Simulation summary

Formula & Space group & Case & Functional & Result & measured \\
\hline
triclinic LiVCl₄ (lithium vanadium chloride) & P-1 & 300 K & r2SCAN+U+rVV10 & lattice thermal conductivity along the a axis within a single 100 nm grain 5.3 W/m·K; b-axis lattice thermal conductivity of a single 100 nm grain 2.2 W/m·K; κ_L ∥ c (within one 100 nm grain) 1.2 W/m·K & - \\
orthorhombic CaPd₅Si₂ (calcium palladium silicide) & Immm & - & r²SCAN & electrical resistivity at 300 K 17.0 μΩ-cm & - \\
monoclinic lead chromate & P2₁/c & - & r²SCAN & total (electronic + ionic) dielectric constant 25.5 & static permittivity 9.6 (crocoite, mineral, radio to microwave frequency) \\
monoclinic β-molybdenum trioxide & - & 300 K & r²SCAN & phononic part of the thermal conductivity for heat flow along the crystallographic a axis 4.2 W/m·K; lattice thermal conductivity along the b axis 3.9 W/m·K; c-axis lattice thermal conductivity 7.4 W/m·K & - \\
monoclinic InTa₃O₉ (indium tantalum oxide) & P2₁/m & - & r²SCAN & first-neighbor distance r(Ta–O) 1.83 angstrom; first-neighbor distance r(In–O) 2.18 angstrom & - \\
orthorhombic BaTe₂O₆ & Cmcm & 600 K & r²SCAN & median group speed of heat-carrying modes in the direction of poorest heat conduction 2.0 km/s; median τ of heat-carrying phonons along the direction of lowest κ 3.3 ps & - \\
hexagonal zinc sulfide & - & 300 K & r²SCAN & phononic part of the thermal conductivity for heat flow along the crystallographic a axis 36 W/m·K; lattice thermal conductivity along the b axis 36 W/m·K; c-axis lattice thermal conductivity 38 W/m·K & ZnS (wurtzite, P63mc): thermal conductivity 27 W/(m K) (in the basal plane); ZnS (zincblende, F-43m): thermal conductivity 26.4 W/(m K) (273 K, mineral) \\
Zr2(PO4)2(SO4) & Cc & - & r²SCAN & frequency of the most intense IR-active phonon 1008 1/cm; IR intensity of the most intense mode 3118 km/mol; total intensity of the IR-active modes 21799 km/mol; highest longitudinal-optic (LO) polar mode frequency 1272 1/cm & - \\
tetragonal CuGa₂AsSe₂ & I-4m2 & conduction-band electrons & HSE06 + SOC & Seebeck coefficient at 300 K and a carrier concentration of 1e+18 cm⁻³ -197 uV/K; Seebeck coefficient at 300 K and a carrier concentration of 1e+19 cm⁻³ -66 uV/K & - \\
orthorhombic BaYAgSe₃ (barium yttrium silver selenide) & Cmcm & - & r2SCAN+rVV10 and r2SCAN & averaged LO-phonon energy E_LO 23 meV & - \\
rhombohedral CuRhS₂ (copper rhodium sulfide) & R-3m & valence-band holes & HSE06 + SOC & Seebeck coefficient at 600 K and a carrier concentration of 1e+18 cm⁻³ 735 uV/K; Seebeck coefficient at 600 K and a carrier concentration of 1e+19 cm⁻³ 537 uV/K; Seebeck coefficient at 600 K and a carrier concentration of 1e+20 cm⁻³ 339 uV/K; Seebeck coefficient at 600 K and a carrier concentration of 1e+21 cm⁻³ 148 uV/K & - \\
trigonal BaRu₂O₆ (barium ruthenium oxide) & P-31m & 600 K & r²SCAN & cubic anharmonic force as a percentage of the harmonic force at classical thermal displacements 23; 100 × τ_4ph⁻¹/τ_total⁻¹ for heat-carrying modes 14; off-diagonal contribution to lattice thermal conductivity in percent 11 & - \\